Simulation summary

formula, space group, system, functional, remark, result, expt.
the reaction SiH2I2* → SiH2I* + I* on Si-terminated CoSi2(111) precovered with 6.3 CH2CHCH2 per nm², -, 1.12 nm² cell, RPBE//rev-vdW-DF2, "the surface itself rearranges; the search may have missed a lower arrangement of the layer; a lower path may have been missed; no saddle, and the path may rise further; the reactant is unbound in this method, so this means little; the top lies below the separated reactants or products", energy of the proposed path's top above the adsorbed reactant 2.26 eV, -
gallium interstitial in amorphous Ru₈₀P₂₀, -, "relaxation started from the biggest holes in the network, averaged over sites", PBEsol on r2SCAN geometries, not checked against measurements; a learned potential made the glass, solution energy (against bulk Ga) -0.03 eV; solution energy at the easiest hop's saddle (against bulk Ga) 1.07 eV, -
reaction Ni(Me-amd)2* + H* → Ni(Me-amd)* + HMe-amd* on Ni/Si-terminated NiSi(111) precovered with 2.6 H per nm², -, "1.54 nm² cell, HMe-amd: N,N'-dimethylacetamidine, Me-amd: N,N'-dimethylacetamidinate", r2SCAN+rVV10//rev-vdW-DF2, "the same calculation in rev-vdW-DF2 missed its lab check on clean surfaces' barriers; the layer rearranges into a higher form than its reference, and a lower one may exist", activation barrier from the separately adsorbed reactants 1.28 eV, -
cobalt (31̄2̄0) surface, P6₃/mmc, "non-reconstructed, misoriented from (101̄0), terraces capped by a narrowly spaced plane pair, second most energetically favorable edge termination at the PBEsol level, its lowest-coordination site being Co with 5 nearest neighbors", RPBE on rescaled PBEsol geometries, not checked against measurements, surface energy 2.4 J/m², Co (Fm-3m): mean surface energy = 1.95 J/m² (solid at melting point)
near-interface Ge dangling-bond defect backed by one Ge and two Si at SiO₂ on relaxed Si₀.₇₅Ge₀.₂₅(001), -, "0.9 Å into the Si0.75Ge0.25 from interface 1, total charge +1, reaction: Ge-H → bare Ge + H in a nearby bond", HISS + transition-state theory with a kT/h prefactor, one path at one site in one model; the products have a lower arrangement; the same calculation in HSE06 missed its lab check, log10 of the zero-point-corrected reverse rate per second (at 125 °C) 8.3; log10 of the zero-point-corrected reverse rate per second (at 400 °C) 10.4, -
β-Si3N4(0001) with 6.0 NH2 and 6.0 NH per nm², -, "band of the antisymmetric N-H stretch of weakly hydrogen-bonded NH2 bonded to Si (one mode per cell) at the reacting site after the step N-H* + RuCp2 → N-Ru(C5H5)* + CpH, 1.5 nm² cell", r2SCAN+rVV10, not checked against measurements; the product may have lower forms, "infrared intensity (per cell, field normal to the surface) 13 km/mol", -
"ZrO₂:Mg (Pca2₁, 6.25% cation-site substitution, 3.12% of O sites vacant for charge balance)", -, "lattice-matched to the polar phase's (111) plane under 0% biaxial strain, own minimum-energy orientation, cation disorder from a single Zr₃₀Mg₂O₆₂ SQS", HSE06 on r2SCAN+rVV10 geometries, not checked against measurements, highest filled level relative to the polar Pca21 film's (aligned at the anions) 0.00 eV; lowest empty level relative to the polar Pca21 film's (aligned at the anions) 0.04 eV, -
alpha-Al2O3, R-3c, "interstitial Ni, net spin 1 μB at charge -1 and 0 μB at charge -2", DD-r2SCAN, one charge is never the lowest (negative U), mass-weighted displacement ΔQ between the charge states (-1/-2) 3.88 amu^½ Å; largest displacement of an atom between the charge states (-1/-2) 0.64 Å, -
amorphous Al2O3 on amorphous In3GaZn2O8, -, In atom (bonded to 5 O at 2.05 to 2.36 Å; 3.3 Å from the defect's centre; 0.4 Å into the amorphous In3GaZn2O8 from the interface) at C on O's site with added H (charge +7; 0.6 Å into the amorphous In3GaZn2O8 from the interface) in a stack, HSE06 ΔSCF, atoms' shifts narrowly missed their lab check; one small model of the interface; includes a wider rearrangement of the stack; an unsure alignment; atoms move off their sites, core-level In 3d binding-energy shift (relative to the mean line inside the amorphous In3GaZn2O8 without the defect) 1.63 eV, -
a-InGaO (In:Ga = 3:1), -, "In atom (bonded to 6 O at 2.14 to 2.40 Å), defect-free, melt-quenched sample 5", r2SCAN with semicore states, "such values missed their lab check, which had only other elements; a learned potential made the glass", quadrupole coupling C_Q of ¹¹⁵In 85 MHz, -
tantalum hemicarbide, P3̄m1, "vacancy-mediated migration of Mg, substitutional on the Ta site, paired with V_Ta", r2SCAN meta-GGA, -, magnetic moment of Mg (in the lowest state) 0 μB; relaxation volume (in the lowest state) -1.0 Å³; shortest Mg-C distance (in the lowest state) 2.28 Å, -
the gas-phase abstraction Cu(hfac)(cod) + OH → Cu(cyclo[CH2CH2CHCHCH2CHCHCH])(hfac) + H2O, -, "cod: 1,5-cyclooctadiene, hfac: hexafluoroacetylacetonate", PW6B95-D3(BJ)//ωB97X-D3(BJ), the same calculation in ωB97M-V missed its lab check on activation energies, "activation enthalpy at 298 K (from separated reactants, doublet path) -63.3 kJ/mol", -
"hydroxylated monoclinic ZrO2(-111), with 4.5 bridging OH per nm²", -, "reaction O-H* + AlMe2(OiPr) → O-AlMe(OiPr)* + CH4 (first ligand exchange), 1.33 nm² cell", transition-state theory on rev-vdW-DF2//r2SCAN+rVV10, r2SCAN+rVV10 missed its lab check on barriers, "log10 of the rate constant of crossing the barrier in s⁻¹ (from the adsorbed state, 100 °C) 6.3; log10 of the rate constant of crossing the barrier in s⁻¹ (from the adsorbed state, 200 °C) 7.7; log10 of the rate constant of crossing the barrier in s⁻¹ (from the adsorbed state, 300 °C) 8.7; log10 of the rate constant of crossing the barrier in s⁻¹ (from the adsorbed state, 400 °C) 9.4", -
tetragonal STO, -, "complex formed by a Mg substitutional on Ti and an O vacancy, charge +1, spin 1/2, on the O site with 4 Sr and 2 Ti at a mean 2.49 Å, about C1 symmetry, nucleus: O with 2 Ti at 1.87 to 2.07 Å and 3 Sr at 2.60 to 3.04 Å, 2.69 Å from the atom with the most spin", r2SCAN on HSE06 geometries, this charge is never the stable one; some of the distortion may be the host's own; in a test radical the isotropic part was over 25% off the all-electron value, isotropic ¹⁷O hyperfine coupling a -2.73 MHz; axial ¹⁷O hyperfine coupling b (A∥ = a + 2b) -4.30 MHz, -
cubic In₂O₃ (space group Ia-3) in which Mn replaces 3.12% of the In atoms (9.5×10²⁰ cm⁻³), -, "neutral impurity under periodic boundary conditions, site surrounded by 6 O, site-symmetry group 2, cell held at the undoped r2SCAN lattice, without spin-orbit coupling", r2SCAN meta-GGA, "not checked against measurements; another form is close in energy, and other methods may prefer it", share of the conduction band edge on Mn 1.0 %; spin splitting of the conduction band edge (minority minus majority) 0.005 eV, -
monoclinic hafnia, -, "complex formed by a C substitutional on O and an In substitutional on Hf, charge +3, on the O site with 3 Hf at 2.04 to 2.14 Å, atom: C with 3 O at 1.40 to 1.45 Å, 1 In at 2.15 Å and 2 Hf at 2.77 to 2.82 Å, part of the defect", r2SCAN meta-GGA, -, Bader charge of C (ground state) 1.27 e, -